Simulation summary

Task: estimate the DFT (PBEsol) result for ordered In$_{0.2}$Al$_{0.8}$Sb$_{0.2}$As$_{0.8}$ (#44).
Answer: lowest optical-branch frequency at the BZ center (negative for an imaginary mode) 49.90 cm^-1

Task: estimate the PBEsol+DMFT result for Mn$_9$Co$_2$Pt (#164).
Answer: largest local d moment surviving at long times in the paramagnet 0.823 μ_B, maximum short-time (τ = 0) d-shell moment 2.211 μ_B and m*/m$_{band}$ 1.917

Q: What does HSE06 hybrid DFT give for nickel stannate (#148) (-1.5% strain applied along the [11$\bar{2}$0] axis)?
A: The lowest optical-branch frequency at the BZ center (negative for an imaginary mode) is 150.0 cm^-1.

Task: estimate the DFT (PBEsol) result for Cs$_2$RbRhCl$_6$ (#225) (+3% shear deformation between [110] and [001]).
Answer: lowest optical-branch frequency at the BZ center (negative for an imaginary mode) -26.10 cm^-1, ε$_∞$ (isotropic average) 3.172 and direction-averaged n(0) 1.781